DFT-r2SCAN predicts that the (110) surface of Ni4B3 (C2/c) (ending in Ni over NiB) has an outward relaxation of surface Ni atoms relative to the slab center of -0.13 Å.